When the gas-phase dissociation CrCp(CO)(NO)⁺ → CrCp(NO) + CO⁺ is calculated with ωB97M-V//ωB97X-D3(BJ) (remark: not checked against measurements; a ground state's spin is unsure; spin-contaminated), the dissociation energy at 0 K is 8.27 eV.